At the ωB97M-V/C-PCM//B3LYP-D4 level, the aqueous cleavage of the Al-O bond of Al(OH)2(H2O)-OAl(OH)2(H2O) (a cluster model of Al2O3) by water (3 further explicit waters, in pure water, hydrolysis) (remark: this method missed its lab check; includes the metal's uptake of water; the metal may hold too few waters; forms with a further bridge, which can be much lower, were left out) shows a Gibbs energy of the reactant complex relative to the separated reactants (25 °C) of -19.7 kJ/mol, a Gibbs energy of the transition state relative to the separated reactants (Al-O breaks, 25 °C) of 11.2 kJ/mol and a Gibbs energy of the product complex relative to the separated reactants (25 °C) of -6.1 kJ/mol.

At the PBE0-D3(BJ)/SMD//B3LYP-D4 level, the aqueous cleavage of the Sn-O bond of Sn(OH)3-OZn(OH)(H2O)2 (a cluster model of an oxide of In, Ga, Zn or Sn, such as IGZO or ITO) by water (3 extra explicit H2O, pure water, hydrolysis reaction) (remark: this method missed its lab check; includes the metal's uptake of water; the metal may hold too few waters; forms with a further bridge, which can be much lower, were left out) shows a Gibbs energy of the reactant complex relative to the separated reactants (25 °C) of -92.0 kJ/mol, a Gibbs energy of the transition state relative to the separated reactants (Sn-O breaks, 25 °C) of -49.9 kJ/mol and a Gibbs energy of the product complex relative to the separated reactants (25 °C) of -61.8 kJ/mol.

At the LC-ωPBE-D3(BJ)/SMD//B3LYP-D4 level, the aqueous cleavage of the P-O bond of PO(OH)2-OPO(OH)2 (a cluster model of phosphosilicate glass) by water (helped by H3PO4) (3 further explicit waters, etchant at 1 mol/L, direct path with no adduct) (remark: this method missed its lab check) shows a Gibbs energy of the reactant complex relative to the separated reactants (25 °C) of -45.2 kJ/mol, a Gibbs energy of the transition state relative to the separated reactants (P-O forms, P-O breaks and 2 H transfers, 25 °C) of 82.1 kJ/mol and a Gibbs energy of the product complex relative to the separated reactants (25 °C) of -68.8 kJ/mol.

At the ωB97M-V/C-PCM//B3LYP-D4 level, the aqueous cleavage of the Si-O bond of Si(OH)2-O in the ring Si(OH)2O(SiH2O)3 (a cluster model of SiO2) by OH⁻ (microsolvated by 3 extra waters, 1 mol/L etchant, associative route) (remark: this method missed its lab check) shows a Gibbs energy of the reactant complex relative to the separated reactants (25 °C) of -23.7 kJ/mol, a Gibbs energy of the first transition state relative to the separated reactants (Si-O forms and H transfer, 25 °C) of 35.4 kJ/mol, a Gibbs energy of the intermediate relative to the separated reactants (adduct, 25 °C) of 3.2 kJ/mol, a Gibbs energy of the second transition state relative to the separated reactants (Si-O breaks, 25 °C) of 21.6 kJ/mol and a Gibbs energy of the product complex relative to the separated reactants (25 °C) of -18.1 kJ/mol.

At the LC-ωPBE-D3(BJ)/SMD//B3LYP-D4 level, the aqueous cleavage of the Sc-O bond of ScF2(H2O)-OSc(OH)2(H2O) (a cluster model of Sc2O3) by HF with H3O⁺ (3 further explicit waters, etchant at 1 mol/L, its parts already together, a path on which the metal first binds the new group) (remark: this method missed its lab check; includes the metal's uptake of water; the metal may hold too few waters; forms with a further bridge, which can be much lower, were left out) shows a Gibbs energy of the reactant complex relative to the separated reactants (25 °C) of -138.4 kJ/mol, a Gibbs energy of the first transition state relative to the separated reactants (Sc-F forms, 25 °C) of -127.2 kJ/mol, a Gibbs energy of the intermediate relative to the separated reactants (with the bond whole and a new group other than water on the metal, 25 °C) of -181.3 kJ/mol, a Gibbs energy of the second transition state relative to the separated reactants (Sc-O breaks, 25 °C) of -137.6 kJ/mol and a Gibbs energy of the product complex relative to the separated reactants (25 °C) of -160.1 kJ/mol.

According to r2SCAN-D4/SMD//B3LYP-D4, the aqueous cleavage of the Si-O bond of Si(OH)3-OH by NH2OH (by its O) (microsolvated by 3 extra waters, 1 mol/L etchant, associative route) (remark: this method missed its lab check) has a Gibbs energy of the reactant complex relative to the separated reactants (25 °C) of 9.8 kJ/mol, a Gibbs energy of the first transition state relative to the separated reactants (Si-O forms, 25 °C) of 44.9 kJ/mol, a Gibbs energy of the first intermediate relative to the separated reactants (adduct, 25 °C) of 33.2 kJ/mol, a Gibbs energy of the second transition state relative to the separated reactants (H transfer, 25 °C) of 62.6 kJ/mol, a Gibbs energy of the second intermediate relative to the separated reactants (adduct, 25 °C) of 63.6 kJ/mol and a Gibbs energy of the product complex relative to the separated reactants (25 °C) of 20.4 kJ/mol.

At the ωB97M-V/SMD//B3LYP-D4 level, HF attack on the germanium model cluster GeH₂F-GeH₃ with Ge–Ge bond rupture in aqueous solution (microsolvated by 3 extra waters, 1 mol/L etchant, associative route) (remark: this method missed its lab check) shows a Gibbs energy of the reactant complex relative to the separated reactants (25 °C) of 26.3 kJ/mol, a Gibbs energy of the intermediate relative to the separated reactants (adduct, 25 °C) of 46.3 kJ/mol, a Gibbs energy of the second transition state relative to the separated reactants (Ge-Ge breaks and H transfer, 25 °C) of 138.1 kJ/mol and a Gibbs energy of the product complex relative to the separated reactants (25 °C) of 10.3 kJ/mol.

According to ωB97M-V/C-PCM//B3LYP-D4, neutral Al–N bond hydrolysis in Al(OH)₂(H₂O)–NHAl(OH)₂(H₂O) (AlN cluster model) in water (3 extra explicit H2O, pure water, hydrolysis reaction) (remark: this method missed its lab check; includes the metal's uptake of water; the metal may hold too few waters; forms with a further bridge, which can be much lower, were left out) has a Gibbs energy of the reactant complex relative to the separated reactants (25 °C) of -19.7 kJ/mol, a Gibbs energy of the transition state relative to the separated reactants (Al-N breaks, 25 °C) of 38.3 kJ/mol and a Gibbs energy of the product complex relative to the separated reactants (25 °C) of -57.7 kJ/mol.

At the LC-ωPBE-D3(BJ)/SMD//B3LYP-D4 level, the aqueous reaction of HF with Si(OH)F₂–NHSiH₃ (a molecular model of silicon nitride) to cleave the Si–N linkage (microsolvated by 3 extra waters, 1 mol/L etchant, associative route) (remark: this method missed its lab check) shows a Gibbs energy of the reactant complex relative to the separated reactants (25 °C) of 21.9 kJ/mol, a Gibbs energy of the first transition state relative to the separated reactants (Si-F forms and 2 H transfers, 25 °C) of 36.7 kJ/mol, a Gibbs energy of the first intermediate relative to the separated reactants (adduct, 25 °C) of 8.5 kJ/mol, a Gibbs energy of the second transition state relative to the separated reactants (H transfer, 25 °C) of 14.4 kJ/mol, a Gibbs energy of the second intermediate relative to the separated reactants (adduct, 25 °C) of -16.1 kJ/mol and a Gibbs energy of the product complex relative to the separated reactants (25 °C) of -41.9 kJ/mol.

According to ωB97M-V/SMD//B3LYP-D4, the aqueous oxidation of the Si-Ge bond of SiH3-GeH3 (a cluster model of SiGe) by HO2⁻ (3 further explicit waters, etchant at 1 mol/L, multistep oxidation) (remark: this method missed its lab check) has a Gibbs energy of the reactant complex relative to the separated reactants (25 °C) of 17.5 kJ/mol, a Gibbs energy of the first transition state relative to the separated reactants (Si-O forms, 25 °C) of 33.8 kJ/mol, a Gibbs energy of the intermediate relative to the separated reactants (adduct, 25 °C) of 14.5 kJ/mol, a Gibbs energy of the second transition state relative to the separated reactants (Ge-O forms, Si-Ge breaks and O-O breaks, 25 °C) of 48.5 kJ/mol and a Gibbs energy of the product complex relative to the separated reactants (25 °C) of -422.8 kJ/mol.

At the ωB97M-V/C-PCM//B3LYP-D4 level, the cleavage of the Ge–Si bond by aqueous F⁻ in the Ge(OH)₃-SiH₃ cluster model of SiGe (microsolvated by 3 extra waters, 1 mol/L etchant, associative route) (remark: this method missed its lab check) shows a Gibbs energy of the reactant complex relative to the separated reactants (25 °C) of 11.1 kJ/mol, a Gibbs energy of the first transition state relative to the separated reactants (Ge-F forms, 25 °C) of 23.5 kJ/mol, a Gibbs energy of the first intermediate relative to the separated reactants (adduct, 25 °C) of 14.8 kJ/mol, a Gibbs energy of the second transition state relative to the separated reactants (Ge-Si breaks, 25 °C) of 125.6 kJ/mol, a Gibbs energy of the second intermediate relative to the separated reactants (with the bond broken and a new group on the center, 25 °C) of 119.7 kJ/mol and a Gibbs energy of the third transition state relative to the separated reactants (H transfer, 25 °C) of 120.9 kJ/mol.

According to ωB97M-V/C-PCM//B3LYP-D4, the reaction of the OH⁻ anion with Ga(OH)₂(H₂O)–AsH₂ (model compound for GaAs) that cleaves the Ga–As linkage in water (3 additional explicit water molecules, 1 M etchant, hydrolysis) (remark: this method missed its lab check; includes the metal's uptake of water; the metal may hold too few waters) has a Gibbs energy of the reactant complex relative to the separated reactants (25 °C) of -67.4 kJ/mol, a Gibbs energy of the first transition state relative to the separated reactants (Ga-O forms and Ga-As breaks, 25 °C) of 11.3 kJ/mol, a Gibbs energy of the intermediate relative to the separated reactants (with the bond broken and no new group other than water on the metal, 25 °C) of 1.5 kJ/mol, a Gibbs energy of the second transition state relative to the separated reactants (H transfer, 25 °C) of 2.3 kJ/mol and a Gibbs energy of the product complex relative to the separated reactants (25 °C) of -54.0 kJ/mol.

According to PBE0-D3(BJ)/SMD//B3LYP-D4, the Ge–O bond-breaking reaction in acid hydrolysis of SiGe oxide with H₃O⁺(aq), modeled by the Ge(OH)₃-OSi(OH)₃ cluster (microsolvated by 3 extra waters, 1 mol/L etchant, associative route) (remark: this method missed its lab check; probably too high, as the hydronium must stay beside the bond) has a Gibbs energy of the reactant complex relative to the separated reactants (25 °C) of 15.1 kJ/mol, a Gibbs energy of the first intermediate relative to the separated reactants (adduct, 25 °C) of 44.0 kJ/mol, a Gibbs energy of the second intermediate relative to the separated reactants (adduct, 25 °C) of 62.9 kJ/mol and a Gibbs energy of the product complex relative to the separated reactants (25 °C) of 31.2 kJ/mol.

At the PBE0-D3(BJ)/SMD//B3LYP-D4 level, the aqueous cleavage of the Si-Cl bond of Si(OSiH3)3-Cl (a cluster model of SiO2 with leftover Cl) by HF2⁻ (3 further explicit waters, etchant at 1 mol/L, associative path) (remark: this method missed its lab check) shows a Gibbs energy of the reactant complex relative to the separated reactants (25 °C) of 41.0 kJ/mol, a Gibbs energy of the first transition state relative to the separated reactants (Si-F forms, 25 °C) of 51.0 kJ/mol, a Gibbs energy of the intermediate relative to the separated reactants (adduct, 25 °C) of 19.1 kJ/mol, a Gibbs energy of the second transition state relative to the separated reactants (Si-Cl breaks, 25 °C) of 27.2 kJ/mol and a Gibbs energy of the product complex relative to the separated reactants (25 °C) of -36.0 kJ/mol.

At the ωB97M-V/SMD//B3LYP-D4 level, the reaction of HF₂⁻(aq) with the silicon nitride model cage Si₄(NH)₆ that breaks the Si–N bond of SiF-NH at one corner (remaining corners terminated with H) (microsolvated by 3 extra waters, 1 mol/L etchant, associative route) (remark: this method missed its lab check) shows a Gibbs energy of the reactant complex relative to the separated reactants (25 °C) of 28.2 kJ/mol, a Gibbs energy of the first transition state relative to the separated reactants (Si-F forms and H transfer, 25 °C) of 36.0 kJ/mol, a Gibbs energy of the first intermediate relative to the separated reactants (adduct, 25 °C) of -27.3 kJ/mol, a Gibbs energy of the second intermediate relative to the separated reactants (adduct, 25 °C) of -31.1 kJ/mol, a Gibbs energy of the second transition state relative to the separated reactants (Si-N breaks, 25 °C) of -28.4 kJ/mol and a Gibbs energy of the product complex relative to the separated reactants (25 °C) of -103.1 kJ/mol.

At the ωB97M-V/C-PCM//B3LYP-D4 level, Si(OH)F₂–OSiH₃ + H₃O⁺(aq) (Si–O acid hydrolysis, SiO₂ cluster model) (microsolvated by 3 extra waters, 1 mol/L etchant, associative route) (remark: this method missed its lab check; probably too high, as the hydronium must stay beside the bond) shows a Gibbs energy of the reactant complex relative to the separated reactants (25 °C) of 41.7 kJ/mol, a Gibbs energy of the first transition state relative to the separated reactants (Si-O forms, 25 °C) of 66.4 kJ/mol, a Gibbs energy of the first intermediate relative to the separated reactants (adduct, 25 °C) of 60.6 kJ/mol, a Gibbs energy of the second transition state relative to the separated reactants (H transfer, 25 °C) of 83.0 kJ/mol, a Gibbs energy of the second intermediate relative to the separated reactants (adduct, 25 °C) of 76.5 kJ/mol and a Gibbs energy of the third intermediate relative to the separated reactants (adduct, 25 °C) of 77.6 kJ/mol.

According to LC-ωPBE-D3(BJ)/SMD//B3LYP-D4, Si(OSiH₃)₃–OH + H₃O⁺(aq) (Si–O acid hydrolysis, SiO₂ cluster model) (microsolvated by 3 extra waters, 1 mol/L etchant, associative route) (remark: this method missed its lab check; probably too high, as the hydronium must stay beside the bond) has a Gibbs energy of the reactant complex relative to the separated reactants (25 °C) of 37.7 kJ/mol, a Gibbs energy of the intermediate relative to the separated reactants (adduct, 25 °C) of 72.3 kJ/mol, a Gibbs energy of the second transition state relative to the separated reactants (Si-O breaks, 25 °C) of 78.7 kJ/mol and a Gibbs energy of the product complex relative to the separated reactants (25 °C) of 38.2 kJ/mol.

According to LC-ωPBE-D3(BJ)/SMD//B3LYP-D4, the breaking of the Si-N bond by F⁻(aq) in silicon nitride modeled as the cluster Si(NH₂)₃-NHSi(NH₂)₃ (microsolvated by 3 extra waters, 1 mol/L etchant, associative route) (remark: this method missed its lab check) has a Gibbs energy of the reactant complex relative to the separated reactants (25 °C) of 30.9 kJ/mol, a Gibbs energy of the first transition state relative to the separated reactants (Si-F forms, 25 °C) of 75.1 kJ/mol, a Gibbs energy of the first intermediate relative to the separated reactants (adduct, 25 °C) of 56.0 kJ/mol, a Gibbs energy of the second transition state relative to the separated reactants (H transfer, 25 °C) of 76.8 kJ/mol, a Gibbs energy of the second intermediate relative to the separated reactants (adduct, 25 °C) of 67.6 kJ/mol and a Gibbs energy of the third transition state relative to the separated reactants (Si-N breaks, 25 °C) of 81.7 kJ/mol.

At the PBE0-D3(BJ)/SMD//B3LYP-D4 level, the aqueous cleavage of the Si-O bond of Si(CH3)3-OSi(CH3)3 by water (3 further explicit waters, in pure water, direct path with no adduct) (remark: this method missed its lab check) shows a Gibbs energy of the reactant complex relative to the separated reactants (25 °C) of 19.2 kJ/mol, a Gibbs energy of the transition state relative to the separated reactants (Si-O forms, Si-O breaks and 4 H transfers, 25 °C) of 160.6 kJ/mol and a Gibbs energy of the product complex relative to the separated reactants (25 °C) of 24.9 kJ/mol.

At the PBE0-D3(BJ)/SMD//B3LYP-D4 level, the cleavage of the Ge–Si bond by aqueous F⁻ in the Ge(SiH₃)F₂-SiH₃ cluster model of SiGe (microsolvated by 3 extra waters, 1 mol/L etchant, associative route) (remark: this method missed its lab check) shows a Gibbs energy of the reactant complex relative to the separated reactants (25 °C) of 28.3 kJ/mol, a Gibbs energy of the first transition state relative to the separated reactants (Ge-F forms, 25 °C) of 45.7 kJ/mol, a Gibbs energy of the first intermediate relative to the separated reactants (adduct, 25 °C) of 15.4 kJ/mol, a Gibbs energy of the second transition state relative to the separated reactants (Ge-O forms, 25 °C) of 71.1 kJ/mol, a Gibbs energy of the second intermediate relative to the separated reactants (adduct, 25 °C) of 68.0 kJ/mol and a Gibbs energy of the third transition state relative to the separated reactants (Ge-Si breaks, 25 °C) of 136.6 kJ/mol.

At the r2SCAN-D4/SMD//B3LYP-D4 level, the aqueous scission of the germanium–oxygen bond in GeCl(OH)₂-OGeH₃ (a molecular model for GeO₂) by HF in the presence of H₃O⁺ (3 extra explicit H2O, [preassociated etchant] = 1 M, associative mechanism) (remark: this method missed its lab check) shows a Gibbs energy of the reactant complex relative to the separated reactants (25 °C) of 21.8 kJ/mol, a Gibbs energy of the first transition state relative to the separated reactants (Ge-F forms and H transfer, 25 °C) of 35.3 kJ/mol, a Gibbs energy of the first intermediate relative to the separated reactants (adduct, 25 °C) of 17.4 kJ/mol, a Gibbs energy of the second intermediate relative to the separated reactants (adduct, 25 °C) of 1.7 kJ/mol, a Gibbs energy of the third transition state relative to the separated reactants (Ge-O breaks, 25 °C) of 26.0 kJ/mol and a Gibbs energy of the product complex relative to the separated reactants (25 °C) of 12.3 kJ/mol.

At the r2SCAN-D4/SMD//B3LYP-D4 level, the acid-hydrolytic rupture of the Si–N linkage of Si(NH₂)₂(OH)-NHSiH₃ (a molecular model of silicon nitride) by H₃O⁺ in aqueous media (microsolvated by 3 extra waters, 1 mol/L etchant, associative route) (remark: this method missed its lab check) shows a Gibbs energy of the reactant complex relative to the separated reactants (25 °C) of -24.2 kJ/mol, a Gibbs energy of the first transition state relative to the separated reactants (Si-O forms, 25 °C) of -1.6 kJ/mol, a Gibbs energy of the first intermediate relative to the separated reactants (adduct, 25 °C) of -22.3 kJ/mol, a Gibbs energy of the second transition state relative to the separated reactants (3 H transfers, 25 °C) of -15.5 kJ/mol, a Gibbs energy of the second intermediate relative to the separated reactants (adduct, 25 °C) of -69.7 kJ/mol and a Gibbs energy of the third transition state relative to the separated reactants (Si-O forms, 25 °C) of -20.0 kJ/mol.

According to LC-ωPBE-D3(BJ)/SMD//B3LYP-D4, the aqueous oxidation of the Si-Si bond of Si(SiH3)2(OH)-SiH3 (a cluster model of silicon) by H2O2 with F⁻ (3 further explicit waters, etchant at 1 mol/L, its parts already together, multistep oxidation) (remark: this method missed its lab check) has a Gibbs energy of the reactant complex relative to the separated reactants (25 °C) of 6.8 kJ/mol, a Gibbs energy of the first transition state relative to the separated reactants (Si-O forms and H transfer, 25 °C) of 67.8 kJ/mol, a Gibbs energy of the intermediate relative to the separated reactants (with the bond whole, 25 °C) of 66.6 kJ/mol, a Gibbs energy of the second transition state relative to the separated reactants (Si-O forms, Si-Si breaks, O-O breaks and H transfer, 25 °C) of 98.6 kJ/mol and a Gibbs energy of the product complex relative to the separated reactants (25 °C) of -490.6 kJ/mol.

At the r2SCAN-D4/SMD//B3LYP-D4 level, the aqueous cleavage of the Si-O bond of Si((CH2)3NH2)(OH)2-OSiH3 (a cluster model of a low-k film or a silane's monolayer) by OH⁻ (microsolvated by 3 extra waters, 1 mol/L etchant, associative route) (remark: this method missed its lab check) shows a Gibbs energy of the reactant complex relative to the separated reactants (25 °C) of -8.2 kJ/mol, a Gibbs energy of the first transition state relative to the separated reactants (Si-O forms, 25 °C) of 55.2 kJ/mol, a Gibbs energy of the intermediate relative to the separated reactants (adduct, 25 °C) of 36.2 kJ/mol, a Gibbs energy of the second transition state relative to the separated reactants (Si-O breaks, 25 °C) of 50.9 kJ/mol and a Gibbs energy of the product complex relative to the separated reactants (25 °C) of -8.9 kJ/mol.